DFT results

Crystal, Symmetry, System, Functional, Result
ordered Zr0.5Ti0.5NbN2, Pmmm, constrained to the ZrTiV2N4 lattice, MVS, "near-Fermi-level density of states (DOS, window half-width ≈ 0.2 eV) 0.401 states/eV per atom"
PtAu2Zn, P4mm, -, r2SCAN+rVV10, "near-Fermi-level density of states (DOS, window half-width ≈ 0.2 eV) 0.280 states/eV per atom; mean Fermi speed 10.46 10⁵ m/s"